DFT results

Crystal  Method  Average Bader volume per Cs atom [Å^3]  Average Bader volume per Na atom [Å^3]  Average Bader volume per Er atom [Å^3]  Average Bader volume per F atom [Å^3]
Cs₂NaErF₆ double perovskite  r2SCAN  32.4  8.3  12.2  16.0